{"compound": "ordered Ta0.5Nb0.5P", "space_group": "Pmm2, orthorhombic", "system": "[010] axis strained uniaxially by +1.6%", "method": "PBE", "d_max from Ta to its first coordination shell [angstrom]": 2.553, "average transverse strain [%]": -0.597}
{"compound": "ordered Sc0.25In0.25Al0.5N", "space_group": "P-42m, tetragonal", "method": "r2SCANh", "computed E_gap [eV]": 3.54}
{"compound": "GeP", "system": "sheet", "method": "PW91", "electron affinity (EA) [eV]": 3.88}
{"compound": "ZrSe2", "space_group": "P-3m1", "system": "-4.5% uniaxial strain along [11-20]", "method": "GFN1-xTB (tight binding)", "remark": "doubtful: it relaxed to a cell whose proportions differ from the given one's by over 8%", "atomic volume [A^3/atom]": 23.9}
{"compound": "NaPd2O3", "space_group": "R-3m, rhombohedral", "method": "PBEsol", "crystal density [g/cm3]": 5.401, "mean distance to the closest neighbouring atom [angstrom]": 2.084, "cell length a [angstrom]": 6.039, "lattice parameter c [angstrom]": 16.57, "average distance from the Na site to its 6 nearest neighbors [angstrom]": 2.463}
{"compound": "SnPt2S3Se3", "space_group": "P3m1", "system": "-0.75% uniaxial strain along [11-20]", "method": "r2SCAN+D3(BJ)", "average transverse strain [%]": 0.315}
{"compound": "Fe4CoPd2Ni", "space_group": "R3m, rhombohedral", "method": "EAM (force field)", "atomic volume [A^3/atom]": 12.3}
{"compound": "ordered Hg0.6Zn0.4Se0.4Te0.6", "space_group": "R3m, rhombohedral", "system": "[11-20] axis strained uniaxially by +2.4%", "method": "PBE", "lattice parameter c [angstrom]": 54.55, "crystal density [g/cm3]": 6.688, "mean distance to the closest neighbouring atom [angstrom]": 2.670, "minimum distance from Se to its nearest neighbors [angstrom]": 2.483, "d_max from Se to its first coordination shell [angstrom]": 2.743, "average transverse strain [%]": -0.773}
{"compound": "Mo5Ge3", "space_group": "I4/mcm", "system": "+1.6% biaxial strain in the (001) plane, other dimensions held", "method": "r2SCAN", "computed E_gap [eV]": 0.00, "experimental value": "unstrained Mo5Ge3 (I4/mcm): band gap 0 eV (metallic, no gap)"}
{"compound": "CdHgZnTe3", "space_group": "P3m1, trigonal", "system": "-3.6% (0001) biaxial strain", "method": "Stillinger-Weber (force field)", "remark": "without LO-TO splitting", "maximum zone-center phonon frequency (no LO-TO splitting) [cm^-1]": 271}
{"compound": "Li2Mn3GaO8", "space_group": "R-3m, rhombohedral", "system": "pressurized to 8 GPa", "method": "r2SCAN", "atomic volume [A^3/atom]": 9.2}
{"compound": "RbCuTiN2", "space_group": "P-4m2, tetragonal", "system": "[100] axis strained uniaxially by +3%", "method": "PBEsol", "electron band mass [m₀]": 0.42}